Computed values

r2SCAN meta-GGA run on monoclinic K2Na2IrO4 (P21/c) finished: stiffness matrix element C44 = 31.8 GPa, stiffness matrix element C55 = 29.3 GPa, stiffness matrix element C66 = 22.6 GPa, stiffness matrix element C15 = 15.6 GPa, stiffness matrix element C25 = -10.5 GPa, stiffness matrix element C35 = 1.5 GPa
r2SCAN+rVV10 run on monoclinic In2P2S6 (Pc) finished: stiffness matrix element C11 = 46.4 GPa, stiffness matrix element C12 = 9.0 GPa, stiffness matrix element C13 = 17.0 GPa, stiffness matrix element C22 = 24.3 GPa, stiffness matrix element C23 = 8.0 GPa, stiffness matrix element C33 = 39.3 GPa
r2SCAN meta-GGA run on Ni3AsS (Pmc21) (remark: elastically unstable) finished: stiffness matrix element C11 = 189 GPa, stiffness matrix element C12 = 120 GPa, stiffness matrix element C13 = 112 GPa, stiffness matrix element C22 = 216 GPa, stiffness matrix element C23 = 87.6 GPa, stiffness matrix element C33 = 175 GPa
r2SCAN+U run on rhombohedral NiMnF6 (R-3) finished: stiffness matrix element C15 = -8.9 GPa
r2SCAN+rVV10 run on rhombohedral Ca3La5Te8 (R-3m) finished: stiffness matrix element C11 = 87.9 GPa, stiffness matrix element C12 = 26.9 GPa, stiffness matrix element C13 = 42.8 GPa, stiffness matrix element C33 = 73.3 GPa, stiffness matrix element C44 = 45.5 GPa, stiffness matrix element C14 = -21.2 GPa
r2SCAN meta-GGA run on orthorhombic AuGa (Pnma) finished: stiffness matrix element C11 = 125 GPa, stiffness matrix element C12 = 93.9 GPa, stiffness matrix element C13 = 88.9 GPa, stiffness matrix element C22 = 100 GPa, stiffness matrix element C23 = 92.1 GPa, stiffness matrix element C33 = 147 GPa
r2SCAN meta-GGA run on tetragonal Ba5Pd2Bi (I4/mcm) finished: stiffness matrix element C11 = 39.0 GPa, stiffness matrix element C12 = 19.5 GPa, stiffness matrix element C13 = 17.0 GPa, stiffness matrix element C33 = 32.2 GPa, stiffness matrix element C44 = 10.4 GPa, stiffness matrix element C66 = 8.0 GPa
r2SCAN meta-GGA run on FePdPt4 (P4/mmm) finished: stiffness matrix element C11 = 398 GPa, stiffness matrix element C12 = 131 GPa, stiffness matrix element C13 = 188 GPa, stiffness matrix element C33 = 312 GPa, stiffness matrix element C44 = 81.9 GPa, stiffness matrix element C66 = 36.9 GPa
r2SCAN meta-GGA run on monoclinic CaCoSi2 (P21/m) finished: stiffness matrix element C44 = 83.1 GPa, stiffness matrix element C55 = 54.1 GPa, stiffness matrix element C66 = 73.3 GPa, stiffness matrix element C15 = 0.5 GPa, stiffness matrix element C25 = 17.8 GPa, stiffness matrix element C35 = -24.7 GPa
r2SCAN+rVV10 run on monoclinic C4H8Cl2CoO2 (C2/c) finished: stiffness matrix element C11 = 18.1 GPa, stiffness matrix element C12 = 12.7 GPa, stiffness matrix element C13 = 14.6 GPa, stiffness matrix element C22 = 52.3 GPa, stiffness matrix element C23 = 15.8 GPa, stiffness matrix element C33 = 41.5 GPa
r2SCAN+rVV10 run on monoclinic C3H3CuN2 (P21/c) finished: stiffness matrix element C44 = 9.4 GPa, stiffness matrix element C55 = 3.3 GPa, stiffness matrix element C66 = 3.9 GPa, stiffness matrix element C15 = 3.8 GPa, stiffness matrix element C25 = -2.5 GPa, stiffness matrix element C35 = -1.1 GPa
r2SCAN+rVV10 run on triclinic Nb2SiTe4 (P-1) finished: stiffness matrix element C44 = 19.7 GPa, stiffness matrix element C55 = 65.2 GPa, stiffness matrix element C66 = 13.9 GPa, stiffness matrix element C14 = 7.7 GPa, stiffness matrix element C15 = 0.8 GPa, stiffness matrix element C16 = -2.8 GPa
r2SCAN meta-GGA run on tetragonal La2BiNF (I-4m2) finished: stiffness matrix element C11 = 108 GPa, stiffness matrix element C12 = 48.8 GPa, stiffness matrix element C13 = 35.2 GPa, stiffness matrix element C33 = 91.8 GPa, stiffness matrix element C44 = 21.4 GPa, stiffness matrix element C66 = 38.8 GPa
r2SCAN meta-GGA run on orthorhombic La2Mg2In3 (Cmcm) finished: stiffness matrix element C44 = 36.7 GPa, stiffness matrix element C55 = 50.3 GPa, stiffness matrix element C66 = 37.1 GPa
r2SCAN meta-GGA run on tetragonal Ti2Al3 (P4/m) finished: stiffness matrix element C11 = 218 GPa, stiffness matrix element C12 = 63.5 GPa, stiffness matrix element C13 = 78.6 GPa, stiffness matrix element C33 = 190 GPa, stiffness matrix element C44 = 120 GPa, stiffness matrix element C66 = 76.9 GPa
r2SCAN+rVV10 run on MoTe2 (P-6m2) finished: stiffness matrix element C11 = 126 GPa, stiffness matrix element C12 = 34.3 GPa, stiffness matrix element C13 = 13.8 GPa, stiffness matrix element C33 = 35.1 GPa, stiffness matrix element C44 = 8.4 GPa
r2SCAN meta-GGA run on orthorhombic W2Co5Rh (Amm2) finished: stiffness matrix element C11 = 461 GPa, stiffness matrix element C12 = 129 GPa, stiffness matrix element C13 = 131 GPa, stiffness matrix element C22 = 415 GPa, stiffness matrix element C23 = 199 GPa, stiffness matrix element C33 = 477 GPa
r2SCAN meta-GGA run on TlVO(SO4)2 (P212121) finished: stiffness matrix element C44 = 11.1 GPa, stiffness matrix element C55 = 26.3 GPa, stiffness matrix element C66 = 19.1 GPa
r2SCAN meta-GGA run on orthorhombic KPd2F5 (Pnma) finished: stiffness matrix element C44 = 25.4 GPa, stiffness matrix element C55 = 7.0 GPa, stiffness matrix element C66 = 11.0 GPa
r2SCAN meta-GGA run on NdAu2In (Fm-3m) finished: stiffness matrix element C11 = 115 GPa, stiffness matrix element C12 = 82.1 GPa, stiffness matrix element C44 = 20.8 GPa
r2SCAN meta-GGA run on tetragonal Hf5CN4 (I4/m) finished: stiffness matrix element C11 = 543 GPa, stiffness matrix element C12 = 154 GPa, stiffness matrix element C13 = 120 GPa, stiffness matrix element C33 = 590 GPa, stiffness matrix element C44 = 154 GPa, stiffness matrix element C66 = 177 GPa
r2SCAN meta-GGA run on monoclinic Sc6C2NS2 (C2/m) finished: stiffness matrix element C46 = 9.4 GPa
r2SCAN+rVV10 run on AuSnF6 (P-1) finished: stiffness matrix element C44 = 11.0 GPa, stiffness matrix element C55 = 27.6 GPa, stiffness matrix element C66 = 11.8 GPa, stiffness matrix element C14 = 10.3 GPa, stiffness matrix element C15 = -3.7 GPa, stiffness matrix element C16 = 5.5 GPa
r2SCAN meta-GGA run on monoclinic SrMg3Au (P21/m) finished: stiffness matrix element C11 = 60.9 GPa, stiffness matrix element C12 = 19.2 GPa, stiffness matrix element C13 = 29.3 GPa, stiffness matrix element C22 = 55.2 GPa, stiffness matrix element C23 = 28.9 GPa, stiffness matrix element C33 = 71.1 GPa
r2SCAN meta-GGA run on hexagonal Y3Mg3Pt2Ga (P-62m) finished: stiffness matrix element C11 = 98.7 GPa, stiffness matrix element C12 = 55.3 GPa, stiffness matrix element C13 = 81.4 GPa, stiffness matrix element C33 = 89.5 GPa, stiffness matrix element C44 = 49.0 GPa
r2SCAN meta-GGA run on ZrAu2Zn6 (C2/m) finished: stiffness matrix element C46 = 14.2 GPa
r2SCAN meta-GGA run on tetragonal Ba2RhPt3In4 (P-4m2) (remark: elastically unstable) finished: stiffness matrix element C11 = 104 GPa, stiffness matrix element C12 = 63.2 GPa, stiffness matrix element C13 = 75.3 GPa, stiffness matrix element C33 = 110 GPa, stiffness matrix element C44 = 5.2 GPa, stiffness matrix element C66 = -3.5 GPa
r2SCAN meta-GGA run on MgGa3Al2 (Cmmm) finished: stiffness matrix element C44 = 22.0 GPa, stiffness matrix element C55 = 13.5 GPa, stiffness matrix element C66 = 17.0 GPa
r2SCAN meta-GGA run on orthorhombic ZnGaAlO4 (Imma) finished: stiffness matrix element C11 = 351 GPa, stiffness matrix element C12 = 91.4 GPa, stiffness matrix element C13 = 155 GPa, stiffness matrix element C22 = 365 GPa, stiffness matrix element C23 = 171 GPa, stiffness matrix element C33 = 289 GPa
r2SCAN+rVV10 run on C14H16N2O2S (P-1) finished: stiffness matrix element C11 = 36.2 GPa, stiffness matrix element C12 = 7.8 GPa, stiffness matrix element C13 = 8.4 GPa, stiffness matrix element C22 = 28.6 GPa, stiffness matrix element C23 = 8.1 GPa, stiffness matrix element C33 = 20.8 GPa
r2SCAN meta-GGA run on CuZn3W4O16 (P2) (remark: elastically unstable) finished: stiffness matrix element C44 = 0.0 GPa, stiffness matrix element C55 = 74.5 GPa, stiffness matrix element C66 = 38.8 GPa, stiffness matrix element C15 = -18.8 GPa, stiffness matrix element C25 = -6.0 GPa, stiffness matrix element C35 = -19.5 GPa
r2SCAN+rVV10 run on trigonal PtS2O6F2 (P-3) finished: stiffness matrix element C11 = 46.8 GPa, stiffness matrix element C12 = 14.9 GPa, stiffness matrix element C13 = 15.9 GPa, stiffness matrix element C33 = 32.1 GPa, stiffness matrix element C44 = 14.3 GPa, stiffness matrix element C14 = -7.2 GPa